Simulation summary

With DFT-PBE, we obtain for B2 RhAl (Pm$\bar{3}$m) an elastic constant C44 of 109.8 GPa, a Poisson's ratio (Hill average) of 0.294, a longitudinal speed of sound in a polycrystal of 6.326 km/s, a transverse speed of sound in a polycrystal of 3.416 km/s and an elastic Debye temperature of 475.9 K.